| Crystal | Space group | Method | ρ [g/cm³] | Formation energy with respect to competing phases [meV per atom] | Cohesive energy per atom [eV per atom] | observed |
|---|---|---|---|---|---|---|
| Li2SrGeS4 | I-42m, tetragonal | DFT-r2SCAN | 2.98 | -40 | 4.02 | density 3.027 g/cm³ (tetragonal, X-ray density) |